GGA-PBEsol predicts that Mg2BeCd3Se6 (P3m1, no. 156) has an electron band mass of 0.12 mₑ.
r²SCAN predicts that Rb2O8IBr (I-4m2, no. 119) has an electron band mass of 0.74 mₑ.
HSE gives Sb2O3 (P63mc, no. 186) an electron band mass of 0.43 mₑ.
mBJ predicts that HfGeO4 (I-4m2, no. 119) has an electron band mass of 0.63 mₑ.
GGA-PBEsol gives Sc2S3 (Fddd) (at 1.5 GPa) (remark: doubtful) an electron band mass of 0.39 mₑ.
mBJ predicts that ordered GeSe0.5Te0.5 (Cm, no. 8) (remark: doubtful) has an electron band mass of 0.23 mₑ.
HSE gives Tl4CdHgSi2S8 (P-42m) an electron band mass of 0.39 mₑ.
r2SCAN+SOC gives InB2N3 (P63/m) an electron band mass of 0.31 mₑ.
r²SCAN gives Ba3Lu2Se6 (I4/mmm) an electron band mass of 0.84 mₑ.
TM gives Cs2PbF6 (Fm-3m, no. 225) an electron band mass of 1.02 mₑ.
rev-vdW-DF2 predicts that cubic perovskite RbTaO3 (at the lattice parameters of KTaO3) has an electron band mass of 0.39 mₑ.
TPSS gives AgAlSe2O8 (C2/m, no. 12) (P = 6 GPa) an electron band mass of 0.45 mₑ.